Task: estimate the GGA-PBEsol result for the monoclinic LiFePb2O6(0 1 0) surface (C2/c, #15) (7.9 Å thick layer) (remark: not the ground state).
Answer: work function 5.02 eV

Q: What does vdW-DF-C09 give for a neutral Cl self-interstitial in monoclinic manganese tetrachloride (MnCl4) (C2/c, #15) (30-atom host supercell, Mn-rich regime) (remark: doubtful: it includes the strain energy of another functional's geometry)?
A: The defect formation energy is 2.04 eV.

Task: estimate the GAM result for rhombohedral CoPt3Ni3 (R3m, #160).
Answer: net magnetization 0.71 Bohr magnetons per atom

Task: estimate the r2SCAN+D3(BJ) result for CaPd2Sn (Pmmn).
Answer: formation enthalpy -0.76 eV atom⁻¹

Q: What does r²SCAN give for half-Heusler ZrRhSb?
A: The unit-cell edge length a is 6.298 Å.
When it is measured, a = 6.261 Å (MgAgAs type (half-Heusler)).

Q: What does r²SCAN give for Co substituting for Al (next to 1 N) in In6Al2N5P3 (P1) (1 in 4) (remark: doubtful: the average over energy may be far from the value at the Fermi level itself, and can even change the other way)?
A: The density of states N(E) averaged over approximately E_F ± 0.4 eV is 0.098 states/eV per atom.

Task: estimate the vdW-DF result for the orthorhombic Mg5SSe4(0 1 0) surface (Immm, #71) (8.1 Å thick layer) (remark: doubtful: it includes the strain energy of another functional's geometry).
Answer: E_surf 0.43 J m⁻²

Task: estimate the GGA-PBEsol result for orthorhombic Ba2PtSi (Amm2, #38).
Answer: density of states N(E) averaged over approximately E_F ± 0.2 eV 0.557 states/eV per atom

Task: estimate the r²SCAN result for the (010) surface of Ni2GaS3 (Cc) (16.2 Å film).
Answer: E_surf 0.64 J m⁻²

Task: estimate the GGA-PBEsol result for the tetragonal RhNi2Zn3(1 0 1) surface (P4/mmm, #123) (5.5 Å thick layer).
Answer: density of states N(E) averaged over approximately E_F ± 0.2 eV 0.752 states/eV per atom

Task: estimate the r2SCAN+SOC result for the (100) surface of YAu2Ga2 (P4/nmm) (6.4 Å film).
Answer: work function 4.34 eV

Q: What does WC give for the monoclinic Rh2Cu5(1 1 0) surface (C2/c, #15) (8.3 Å thick layer)?
A: The density of states N(E) averaged over approximately E_F ± 0.2 eV is 1.152 states/eV per atom.

Q: What does WC give for a slab model of the (010) surface of CaMg5Sn6 (approximately 14 Å in thickness, {110}-oriented in the parent tetragonal frame, lithium in place of the outermost magnesium) (remark: doubtful)?
A: The work function is 3.61 eV.

Task: estimate the GGA-PBEsol result for Ge-site Si in cubic IrCoGe2 (Fm-3m, #225) (1/16 substitution) (remark: doubtful: the average over energy may be far from the value at the Fermi level itself, and can even change the other way).
Answer: density of states N(E) averaged over approximately E_F ± 0.4 eV 0.646 states/eV per atom and electron spin polarization in an energy window around E_F -29.17 %

Task: estimate the TM result for a neutral C-on-N antisite (next to 6 Nb) in trigonal Ta3Nb2C2N3 (P3m1, #156) (calculated in a cell of 40 atoms).
Answer: density of states N(E) averaged over approximately E_F ± 0.4 eV 0.484 states/eV per atom

Task: estimate the SevenNet-l3i5 (machine-learned potential) result for a neutral Sn vacancy (4-fold site) in cubic Rh3Sn7 (Im-3m, #229) (40-atom host supercell, Rh-rich regime).
Answer: defect formation energy 0.34 eV